| Crystal | Space group | Case | Method | Remark | Result | experimental value |
|---|---|---|---|---|---|---|
| SnGe4Si | Cm | (010) slab, 4.1 Å film, hydrogen-capped | HSE12s | - | computed energy band gap 2.62 eV | - |
| LiScPdGe | F-43m | (110) surface, 6.6 Å film | r2SCAN-L | - | vacuum work function 2.89 eV | - |
| Zn3CdS2Se2 | Cm | (010) slab, 7.9 Å film | r2SCAN+D4 | - | ionization potential (IP) 6.13 eV | - |
| K4ZnSb2 | R-3m | (10-10) surface, 8.6 Å film | r2SCAN+D3(BJ) | - | surface formation energy 0.37 J m-2 | - |
| Ti7TaSi7Ge | Pm | neutral silicon vacancy (VSi) (site 1 of 7), 32-atom cell, from the pure elements | PBEsol | - | ΔEf 2.19 eV | - |
| Na2InGaSe4 | I-4 | (100) surface, 16.8 Å film | BEEF-vdW | - | computed Eg^dir 1.436 eV | - |
| GaAl3In2N6 | Pm | - | PET-MAD-S 1.6+D3(BJ) (machine-learned potential) | - | formation energy per atom -0.96 eV atom⁻¹ | - |
| Pd3Au4Mn2 | C2/m | - | BLYP | not the ground state; doubtful: it includes the strain energy of another functional's geometry | formation energy per atom -0.14 eV atom⁻¹ | - |
| Ni9Pt2Co | P-3m1 | - | MACE-MPA-0 (machine-learned potential) | - | bulk elastic modulus 218 GPa | - |
| HgZnBe2S4 | Pm | - | sX-LDA | - | hole conductivity effective mass (directional harmonic mean) 0.856 m_0; mixing energy relative to BeZnS2 and BeHgS2 in the Pmn21 structure 5.714 meV atom⁻¹ | - |
| MgNbPt2 | P4/mmm | - | MS-PBEl | doubtful: it includes the strain energy of another functional's geometry | formation energy per atom -0.80 eV atom⁻¹ | - |
| Cu2Sb-type MnAlGe | P4/nmm | - | PBEsol | - | net magnetization 0.61 μ_B/atom | saturation moment per atom 0.567 μB (Cu2Sb type) |
| MoTi2Ge2 | P4/mbm | - | PBEsol | - | cell volume per atom 15.2 Å³/atom | - |
| Sn2ZrHfSe8 | P-1 | - | optB86b-vdW | doubtful: it includes the strain energy of another functional's geometry | formation energy per atom -0.80 eV atom⁻¹ | - |
| Al6Pt3Pd5La2 | Pm | - | SevenNet-0 (machine-learned potential) | - | formation energy per atom -0.95 eV atom⁻¹ | - |
| Sn4Co | Ccce | - | LDA | - | cell volume per atom 21.3 Å³/atom | - |
| Pt2HfS2Se4 | C2/m | freestanding sheet, 1 layer | HISS+SOC | - | electron affinity χ 4.29 eV | - |
| B4As3P | P63mc | - | PBEsol+D3 | doubtful: it includes the strain energy of another functional's geometry | formation energy per atom -0.13 eV atom⁻¹ | - |
| Ni2HfSi2 | I4/mmm | tin atom occupying a silicon lattice site (SnSi), 1 in 10 | PBEsol | - | substitution energy E_sub 2.11 eV | - |
| γ-trititanium pentoxide | - | - | GFN1-xTB (tight binding) | - | electronic density of states near the Fermi level (within about 0.4 eV) 1.383 states/eV per atom | - |
| Ta2TiZrSi8 | Amm2 | neutral titanium on the silicon site (TiSi) (next to 4 Si, 2 Ta and 2 Ti), 36-atom cell, from the pure elements | r2SCAN | - | ΔEf 0.39 eV | - |
| B2 rhodium aluminide | Pm-3m | germanium atom occupying a rhodium lattice site (GeRh), 1 in 32 | r2SCAN | - | electronic density of states near the Fermi level (within about 0.4 eV) 0.309 states/eV per atom | - |
| V2Ir3Al | P4/mmm | (110) surface, 3.9 Å film | r2SCAN | - | surface formation energy 2.88 J m-2 | - |
| spinel GeCu2O4 | - | phosphorus atom occupying an oxygen lattice site (PO), 1 in 16 | BEEF-vdW | doubtful | total spin magnetic moment of the cell 0.287 μB; largest single-site spin moment (m_max) 0.544 μB | - |
| Zr2AgSe4 | I41/amd | Au substituting for Ag, 1 in 4 | r2SCAN | - | lattice constant a 7.911 Å; length of lattice vector c 11.24 Å; ⟨dNN⟩ (dopant site, 4-fold coordination) 2.562 Å; volumetric strain based on volume per atom -0.270 % | - |
| Sn2SrTe3 | Pmc21 | - | r2SCAN+rVV10 | doubtful | hole conductivity effective mass (directional harmonic mean) 0.310 m_0 | - |
| BaCa2Au2 | Cmc21 | - | PBEsol | - | bulk elastic modulus 36 GPa | - |
| MgSc2In | Fm-3m | Ca substituting for Mg, 1 in 8 | HSE06 | - | electronic density of states near the Fermi level (within about 0.4 eV) 0.630 states/eV per atom | - |
| CdZnGe2N4 | Pc | - | vdW-DF-C09 | - | hole conductivity effective mass (directional harmonic mean) 0.464 m_0 | - |
| PtSeTe | P3m1 | - | r2SCAN+rVV10+SOC | - | electronic density of states near the Fermi level (within about 0.4 eV) 0.353 states/eV per atom | - |
| GaNi4Sc4Si3 | P2/m | - | PBEsol | - | bulk elastic modulus 145 GPa | - |
| AlPt2 | Pnma | (100) slab, 5.4 Å film | HSE06 | - | computed energy band gap 0.00 eV | - |